Calculated properties

Tl3PaSe4 (I-43m) / DFT-HSE06 / calculated min. direct gap: 1.34 eV
CuVO₃ (#161) / DFT-HSE06 / calculated E_gap: 1.37 eV
LiErS2 (R-3m) / rev-vdW-DF2 / mean atomic volume: 19.7 Å3/atom
CsK₂As₇ (#9) / DFT-r2SCAN / mean atomic volume: 34.3 Å3/atom